First-principles data

formula & symmetry & system & functional & remark & result \\
\hline
amorphous mixed oxide of indium, gallium and zinc in the atomic proportions 4:1:1 & - & Zn atom (bonded to 5 O; 3.37 Å from the defect) at interstitial H (charge +1; as a hydroxyl; nearest metals Zn at 2.4 Å, In at 2.5 Å, In at 2.6 Å, In at 2.7 Å and In at 2.7 Å) & DFT (r2SCAN) & not checked against measurements; a learned potential made the glass; without the cell's charged background, about 0.2 eV higher per unit of positive charge; with the core hole its sign may differ & initial-state Zn 1s binding-energy shift (relative to its element's mean in the defect-free film) 0.43 eV; initial-state Zn 1s binding-energy shift (relative to the same atom without the defect) -0.08 eV \\
S substituting for Si at the metastable form of the coincidence interface of tetragonal MoSi2(110) with O-terminated α-quartz SiO2(0001) & - & one solute per 1.59 nm² of interface, lattice-matched at 9:7 surface cells with a 19° twist, mismatch strain of 4.4% and 4% taken up by SiO$_2$ & DFT (PBEsol) & not checked against measurements; an idealized interface, with no sites tried inside the SiO2; the partner has distorted; the clean interface may be only metastable & segregation energy from a substitutional site in bulk MoSi2 (negative if bound) (most stable site) -2.16 eV \\
H$_2$O$_2$ on unpassivated C54-TiSi$_2$(001) & - & coverage 0.64 per nm², reacted: split into OH (on Ti) and OH (on Si and Ti), 1 O-O bond opened & RPBE & not checked against measurements; the thin slab distorts; the surface is metastable, as it has a lower form; other products may be lower & reactive adsorption energy from the gas (negative if exothermic) -5.58 eV \\
lone rhodium adatom at a B step on Rh(111) whose edge has tantalum in every second site & - & - & transition-state theory on RPBE with PBEsol's prefactor & the same calculation in r2SCAN+rVV10 missed its lab check on barriers; the added element's arrangement is assumed & rate per path of hopping on the terrace (25 °C) 6.1e+08 s⁻¹; rate per path of hopping on the terrace (100 °C) 3.2e+09 s⁻¹; rate per path of hopping on the terrace (250 °C) 2.1e+10 s⁻¹; rate per path of hopping on the terrace (400 °C) 6.1e+10 s⁻¹ \\
α-tellurium dioxide & P4$_1$2$_1$2 & interstitial copper atom (Cu$_\text{i}$) & r2SCAN with HSE06 band edges & a lower state may be missing & lowest stable charge -1 e \\
gaseous InMe2(CH2SiMe3)⁺ & - & doublet, cation of: dimethyl(trimethylsilylmethyl)indium & ωB97X-D3(BJ) & - & zero-point energy 5.690 eV \\
monoclinic hafnium oxide & - & substitutional nickel on the hafnium site (NiHf), charge -1, spin 1/2, about C1 symmetry, nucleus: O with 3 Hf at 2.13 to 2.30 Å and 1 Ni at 2.22 Å, 2.22 Å from the atom with the most spin & r2SCAN on HSE06 geometries & the ground state is unsure & quadrupole coupling eQVzz/h of ¹⁷O -2.56 MHz; net spin on the atom (in its Voronoi cell) -0.012 electrons \\
alpha-alumina & - & interstitial carbon atom (C$_\text{i}$), total magnetization (μB): 1 for q = +1, 0 for q = 0, metastable minimum for q = +1 & DFT (r2SCAN) & one charge is never the lowest (negative U) & mass-weighted displacement ΔQ between the charge states (+1/0) 1.28 amu^½ Å; largest displacement of an atom between the charge states (+1/0) 0.11 Å \\
gaseous GaCl(OiPr) & - & name: chloro(isopropoxo)gallium & ωB97M-V//ωB97X-D3(BJ) & - & Ga 4s share of the extra electron's orbital in the relaxed anion 45 %; Ga 4p share of the extra electron's orbital in the relaxed anion 19 %; Cl 3p share of the extra electron's orbital in the relaxed anion 18 %; O 2p share of the extra electron's orbital in the relaxed anion 9 %; root-mean-square radius of the extra electron's orbital in the relaxed anion 2.0 Å \\
gaseous BMe2 & - & name: dimethylboron & ωB97X-D3(BJ) & - & zero-point energy 2.020 eV \\
HfAl$_2$O$_5$ (amorphous) & - & reaction Al-O + H2O → Al-OH + H-O of one molecule with one Al-O bond, at one 1.73 Å bond selected for low transition-state and product energies, attacked Al coordinated by 4 O, leaving O by 3 Al, Al–O–Al angles of 116° and 125° to the breaking bond & PBE0-D3(BJ) on r2SCAN+rVV10 geometries & a learned potential made the glass & theoretical gap of the cell at Γ (before the molecule comes) 6.58 eV; theoretical gap of the cell at Γ (with the molecule beside it, before it reacts) 6.44 eV \\
Re & P63/mmc & As on Re's site at the I2 stacking fault on (0001) & DFT (r2SCAN) & not checked against measurements; the reference site may not be converged & segregation energy (on the site nearest the fault plane, negative if bound) 0.365 eV; segregation energy (on the lowest site near the fault, negative if bound) 0.033 eV \\